Simulation summary

rhombohedral perovskite lanthanum aluminate, pair made of a Ca atom occupying a La lattice site and a Ca atom occupying a La lattice site (Ca_{La}–Ca_{La}), charge-state-specific ground-state geometry
functional: HSEsol
remark: rough, as the host's stress is far from linear; not checked against measurements
shift per unit pressure of the (0/-1) defect level measured from the valence band edge, ET − EV: -20 meV/GPa
linear pressure coefficient of E_CBM − ε(0/-1): 9 meV/GPa